DFT results

Within r²SCAN, ordered Ba0.5Ca0.5Si2O5 (space group P4/ncc) is found to have a calculated band-gap energy of 4.87 eV.

the Y-Mg-Al compound Y5MgAl3 (space group P63/mcm) was studied in r²SCAN, where its calculated band-gap energy equals 0.00 eV.